First-principles data

The band of the skeletal bend at N bonded to two C and Mo (mixed with the skeletal bend at Mo bonded to three N and O; torsion of CH3 bonded to N; one mode per cell) at the reacting site after the step O-H* + Mo(NMe2)4 → O-Mo(NMe2)3* + HNMe2 on α-cristobalite SiO$_{2}$(101) surface with 4.9 single silanol groups per nm² (1.6 nm² per periodic cell) was studied in rev-vdW-DF2 (remark: such values missed their lab check in r2SCAN+rVV10; the product may have lower forms; less sure, as it couples to atoms that were held), where its harm. freq. equals 293 cm-1.